Simulation summary

crystal	symmetry	case	functional	calculated band gap [eV]
CdLi4N2	C2/m	+1.2% biaxial strain in the (0001) plane	LDA	0.61